Crystal	System	Method	Remark	log10 of the first-order rate constant for reaction of the adsorbed species, in s⁻¹, at 400 °C
amorphous SiO2 with 4.1 OH per nm²	reaction [C4H7O2]* + MoO2Cl2 → Cl* + [C4H7O2]MoO2Cl at a full inhibitor layer of butanoic acid (bound by nPrCOOH + OH* → C4H7O2* + H2O; 3.4 per nm²), less one molecule per cell,, 1.45 nm² cell, gas at 10 Pa	transition-state theory on ωB97M-V//r2SCAN+rVV10	not checked against measurements; from a constrained structure, not a true saddle; one patch of a glass that a learned potential made; the slab has a lower form; with estimated vibrations	1.2